First-principles data

With r²SCAN, we obtain for a contact between two (111) faces of Al3Sc in the L12 structure with 8.1 hydrogen atoms per square nanometer in between (listed from the bottom up, close-packed rows parallel, the two leads aligned) (remark: an idealized interface; a lower structure may exist) a net Bader charge of the H normalized to interface area of -7.9 e/nm².